ZrSiGe2O8 [P2/m] was studied in PBEsol, where its ρ_calc equals 5.523 g/cm^3, its average nearest-neighbor distance ⟨dNN⟩ equals 1.874 angstrom, its lattice parameter a equals 4.452 angstrom, its b lattice parameter equals 2.928 angstrom, its lattice parameter c equals 9.054 angstrom and its conventional unit cell angle β equals 90.25 degrees.

Within PBE, HgZnCu4Si2Se8 [C2] is found to have a ρ_calc of 5.532 g/cm^3, an average nearest-neighbor distance ⟨dNN⟩ of 2.396 angstrom, a lattice parameter a of 8.019 angstrom, a b lattice parameter of 11.27 angstrom, a lattice parameter c of 8.023 angstrom and a conventional unit cell angle β of 90.02 degrees.

Within PBE+D3(BJ), Mo2NbS6 [Cm] is found to have a ρ_calc of 5.084 g/cm^3, an average nearest-neighbor distance ⟨dNN⟩ of 2.407 angstrom, a lattice parameter a of 5.561 angstrom, a b lattice parameter of 9.632 angstrom, a lattice parameter c of 6.107 angstrom and a conventional unit cell angle β of 107.6 degrees.

AlBN2 [Cm] was studied in PBEsol, where its ρ_calc equals 3.425 g/cm^3, its average nearest-neighbor distance ⟨dNN⟩ equals 1.655 angstrom, its lattice parameter a equals 4.947 angstrom, its b lattice parameter equals 8.535 angstrom, its lattice parameter c equals 4.533 angstrom and its conventional unit cell angle β equals 90.06 degrees.

Mn3Fe [Pm-3m] was studied in PBEsol, where its ρ_calc equals 8.968 g/cm^3, its average nearest-neighbor distance ⟨dNN⟩ equals 2.435 angstrom, its lattice parameter a equals 3.444 angstrom, its mean interatomic distance between iron and its 12 nearest neighbouring atoms equals 2.435 angstrom and its mean interatomic distance between manganese and its 12 nearest neighbouring atoms equals 2.435 angstrom.

Mn3CoPt2Ni2 [C2/m] was studied in PBEsol, where its ρ_calc equals 12.11 g/cm^3, its average nearest-neighbor distance ⟨dNN⟩ equals 2.585 angstrom, its lattice parameter a equals 8.856 angstrom, its b lattice parameter equals 5.338 angstrom, its lattice parameter c equals 5.259 angstrom and its conventional unit cell angle β equals 126.2 degrees.

Within PBEsol, Cd4Se2STe [Pm] is found to have a ρ_calc of 5.596 g/cm^3, an average nearest-neighbor distance ⟨dNN⟩ of 2.601 angstrom, a lattice parameter a of 6.085 angstrom, a b lattice parameter of 4.324 angstrom, a lattice parameter c of 8.654 angstrom and a conventional unit cell angle β of 90.04 degrees.

Pt2Ni4FeMn [I4/mmm] was studied in PBEsol, where its ρ_calc equals 12.67 g/cm^3, its average nearest-neighbor distance ⟨dNN⟩ equals 2.572 angstrom, its lattice parameter a equals 5.154 angstrom, its lattice parameter c equals 7.259 angstrom, its mean interatomic distance between nickel and its 12 nearest neighbouring atoms equals 2.574 angstrom and its mean interatomic distance between platinum and its 12 nearest neighbouring atoms equals 2.574 angstrom.

SnK4SiO6 [P21/m] was studied in PBEsol, where its ρ_calc equals 3.505 g/cm^3, its average nearest-neighbor distance ⟨dNN⟩ equals 2.087 angstrom, its lattice parameter a equals 5.427 angstrom, its b lattice parameter equals 9.984 angstrom, its lattice parameter c equals 6.981 angstrom and its conventional unit cell angle β equals 90.25 degrees.

Within r²SCAN, ZrW2NbSi4 [Pm] is found to have a ρ_calc of 9.035 g/cm^3, an average nearest-neighbor distance ⟨dNN⟩ of 2.545 angstrom, a lattice parameter a of 6.150 angstrom, a b lattice parameter of 4.036 angstrom, a lattice parameter c of 9.840 angstrom and a conventional unit cell angle β of 91.86 degrees.

Within r²SCAN, Al6P2SbAs3 [Cm] is found to have a ρ_calc of 3.427 g/cm^3, an average nearest-neighbor distance ⟨dNN⟩ of 2.428 angstrom, a lattice parameter a of 17.51 angstrom, a b lattice parameter of 4.025 angstrom, a lattice parameter c of 8.059 angstrom and a conventional unit cell angle β of 103.3 degrees.

GaIn2AlP3As [P1] was studied in r²SCAN, where its ρ_calc equals 4.350 g/cm^3, its average nearest-neighbor distance ⟨dNN⟩ equals 2.427 angstrom, its lattice parameter a equals 7.778 angstrom, its b lattice parameter equals 7.798 angstrom, its lattice parameter c equals 8.088 angstrom and its mean interatomic distance between indium and its 4 nearest neighbouring atoms equals 2.551 angstrom.

ordered TlBr0.25Cl0.75 [Pm-3m] was studied in PBEsol, where its ρ_calc equals 6.402 g/cm^3, its average nearest-neighbor distance ⟨dNN⟩ equals 3.193 angstrom, its lattice parameter a equals 6.386 angstrom, its mean interatomic distance between bromine and its 6 nearest neighbouring atoms equals 3.193 angstrom and its mean interatomic distance between chlorine and its 6 nearest neighbouring atoms equals 3.193 angstrom.

Within PBE, PdBaLiH3 [P63/mmc] is found to have a ρ_calc of 4.691 g/cm^3, an average nearest-neighbor distance ⟨dNN⟩ of 2.040 angstrom, a lattice parameter a of 5.888 angstrom, a lattice parameter c of 5.982 angstrom and a mean interatomic distance between lithium and its 6 nearest neighbouring atoms of 2.212 angstrom.

Ga3AsP2O12 [C2] was studied in PBEsol, where its ρ_calc equals 3.743 g/cm^3, its average nearest-neighbor distance ⟨dNN⟩ equals 1.634 angstrom, its lattice parameter a equals 8.651 angstrom, its b lattice parameter equals 4.912 angstrom, its lattice parameter c equals 11.23 angstrom and its conventional unit cell angle β equals 90.11 degrees.

K3NaTa2Nb2O12 [P-4m2] was studied in PBE, where its ρ_calc equals 5.615 g/cm^3, its average nearest-neighbor distance ⟨dNN⟩ equals 2.133 angstrom, its lattice parameter a equals 5.668 angstrom, its lattice parameter c equals 8.099 angstrom, its mean interatomic distance between potassium and its 12 nearest neighbouring atoms equals 2.850 angstrom and its mean interatomic distance between sodium and its 12 nearest neighbouring atoms equals 2.827 angstrom.

NaLiAg2Cl4 [Pmm2] was studied in PBEsol, where its ρ_calc equals 4.049 g/cm^3, its average nearest-neighbor distance ⟨dNN⟩ equals 2.670 angstrom, its lattice parameter a equals 3.856 angstrom, its b lattice parameter equals 5.394 angstrom, its lattice parameter c equals 7.639 angstrom and its mean interatomic distance between sodium and its 6 nearest neighbouring atoms equals 2.724 angstrom.

Experiment gives ZnSiO3 (ilmenite, R-3) a density of 5.253 g/cm³ (X-ray density, powder X-ray diffraction). zinc metasilicate (ZnSiO3) [R3c] was studied in PBEsol, where its ρ_calc equals 5.567 g/cm^3, its average nearest-neighbor distance ⟨dNN⟩ equals 1.823 angstrom, its lattice parameter a equals 4.858 angstrom, its lattice parameter c equals 12.39 angstrom and its mean interatomic distance between silicon and its 6 nearest neighbouring atoms equals 1.809 angstrom.

Within PBEsol, MoSnV2O8 [Immm] is found to have a ρ_calc of 5.722 g/cm^3, an average nearest-neighbor distance ⟨dNN⟩ of 1.951 angstrom, a lattice parameter a of 6.089 angstrom, a b lattice parameter of 6.500 angstrom, a lattice parameter c of 6.519 angstrom and a mean interatomic distance between vanadium and its 6 nearest neighbouring atoms of 1.952 angstrom.

Within PBE, Mg3ZnS3Te [Amm2] is found to have a ρ_calc of 3.037 g/cm^3, an average nearest-neighbor distance ⟨dNN⟩ of 2.457 angstrom, a lattice parameter a of 4.142 angstrom, a b lattice parameter of 8.238 angstrom, a lattice parameter c of 11.60 angstrom and a mean interatomic distance between zinc and its 4 nearest neighbouring atoms of 2.495 angstrom.

Within PBE, GaAlZnSe4 [I-4] is found to have a ρ_calc of 4.543 g/cm^3, an average nearest-neighbor distance ⟨dNN⟩ of 2.441 angstrom, a lattice parameter a of 5.620 angstrom, a lattice parameter c of 11.06 angstrom, a mean interatomic distance between aluminum and its 4 nearest neighbouring atoms of 2.428 angstrom and a mean interatomic distance between gallium and its 4 nearest neighbouring atoms of 2.453 angstrom.

Within PBE, Li2Na2B2O5 [P1] is found to have a ρ_calc of 2.312 g/cm^3, an average nearest-neighbor distance ⟨dNN⟩ of 1.649 angstrom, a lattice parameter a of 6.095 angstrom, a b lattice parameter of 6.422 angstrom, a lattice parameter c of 6.515 angstrom and a mean interatomic distance between sodium and its 4 nearest neighbouring atoms of 2.378 angstrom.

Mo3TaW2Nb4 [Amm2] was studied in r²SCAN, where its ρ_calc equals 11.95 g/cm^3, its average nearest-neighbor distance ⟨dNN⟩ equals 2.745 angstrom, its lattice parameter a equals 3.215 angstrom, its b lattice parameter equals 4.549 angstrom, its lattice parameter c equals 22.96 angstrom and its mean interatomic distance between molybdenum and its 8 nearest neighbouring atoms equals 2.763 angstrom.

AlInScYN4 [Pm] was studied in PBEsol, where its ρ_calc equals 5.931 g/cm^3, its average nearest-neighbor distance ⟨dNN⟩ equals 2.227 angstrom, its lattice parameter a equals 5.557 angstrom, its b lattice parameter equals 3.210 angstrom, its lattice parameter c equals 10.56 angstrom and its conventional unit cell angle β equals 99.76 degrees.

Ba4Si5Ge3 [C2] was studied in PBEsol, where its ρ_calc equals 4.868 g/cm^3, its average nearest-neighbor distance ⟨dNN⟩ equals 2.695 angstrom, its lattice parameter a equals 6.583 angstrom, its b lattice parameter equals 14.28 angstrom, its lattice parameter c equals 6.586 angstrom and its conventional unit cell angle β equals 90.69 degrees.

Within PBEsol, Fe2SeO6 [P42/mnm] (remark: not the ground state) is found to have a ρ_calc of 5.714 g/cm^3, an average nearest-neighbor distance ⟨dNN⟩ of 1.868 angstrom, a lattice parameter a of 4.363 angstrom, a lattice parameter c of 8.751 angstrom and a mean interatomic distance between selenium and its 6 nearest neighbouring atoms of 1.933 angstrom.

Rh5Pt3 [I4/mmm] was studied in PBEsol, where its ρ_calc equals 16.25 g/cm^3, its average nearest-neighbor distance ⟨dNN⟩ equals 2.708 angstrom, its lattice parameter a equals 5.418 angstrom, its lattice parameter c equals 7.658 angstrom, its mean interatomic distance between rhodium and its 12 nearest neighbouring atoms equals 2.709 angstrom and its mean interatomic distance between platinum and its 12 nearest neighbouring atoms equals 2.709 angstrom.

AgNi3Al4 [R-3m] was studied in PBE, where its ρ_calc equals 5.977 g/cm^3, its average nearest-neighbor distance ⟨dNN⟩ equals 2.587 angstrom, its lattice parameter a equals 5.568 angstrom, its lattice parameter c equals 12.16 angstrom, its mean interatomic distance between silver and its 12 nearest neighbouring atoms equals 2.686 angstrom and its mean interatomic distance between nickel and its 12 nearest neighbouring atoms equals 2.686 angstrom.

Within PBEsol, NbTaYLaO8 [P2] is found to have a ρ_calc of 6.806 g/cm^3, an average nearest-neighbor distance ⟨dNN⟩ of 1.986 angstrom, a lattice parameter a of 5.188 angstrom, a b lattice parameter of 5.548 angstrom, a lattice parameter c of 5.374 angstrom and a conventional unit cell angle β of 96.69 degrees.

Within PBEsol, SnPbGe2Se2S2 [P1] is found to have a ρ_calc of 6.049 g/cm^3, an average nearest-neighbor distance ⟨dNN⟩ of 2.624 angstrom, a lattice parameter a of 4.036 angstrom, a b lattice parameter of 5.821 angstrom, a lattice parameter c of 8.109 angstrom and a mean interatomic distance between germanium and its 6 nearest neighbouring atoms of 2.829 angstrom.

Within PBEsol, GeSn3Si2N8 [Pm] is found to have a ρ_calc of 5.175 g/cm^3, an average nearest-neighbor distance ⟨dNN⟩ of 1.835 angstrom, a lattice parameter a of 8.285 angstrom, a b lattice parameter of 3.176 angstrom, a lattice parameter c of 8.370 angstrom and a conventional unit cell angle β of 119.6 degrees.

HfZr2TiO8 [I-4] was studied in PBEsol, where its ρ_calc equals 6.855 g/cm^3, its average nearest-neighbor distance ⟨dNN⟩ equals 1.973 angstrom, its lattice parameter a equals 5.010 angstrom, its lattice parameter c equals 10.36 angstrom, its mean interatomic distance between hafnium and its 4 nearest neighbouring atoms equals 2.033 angstrom and its mean interatomic distance between titanium and its 4 nearest neighbouring atoms equals 1.854 angstrom.